Computed values

Co₃FePdNi₃ in P4mm
functional: MACE-MPA-0 (machine-learned potential)
bulk modulus B: 199 GPa

In4N2PSb in Amm2
functional: PET-MAD-S 1.6 (machine-learned potential)
lowest optical phonon frequency at Γ (imaginary shown as negative): 48.43 cm^-1